HISS predicts that an O dangling bond (backed by two Hf) with F in place of the O near the interface of amorphous HfO2 on monolayer MoS2 (1.2 Å into the amorphous HfO2 from interface 1) (remark: one site in one model; not checked against measurements) has a passivation reaction energy (negative if exothermic) exchanging atoms with F2 molecules and O2 molecules (Fermi level at mid-gap of monolayer MoS2) of -2.77 eV.
r2SCAN+rVV10 predicts that an O dangling bond (backed by three Hf) with F in place of the O near the interface of amorphous HfO2 on monolayer WS2 (1.5 Å from interface 2 on the amorphous HfO₂ side) (remark: one site in one model; not checked against measurements) has a passivation reaction energy (negative if exothermic) exchanging atoms with F2 molecules and O2 molecules (Fermi level at mid-gap of monolayer WS2) of -2.34 eV.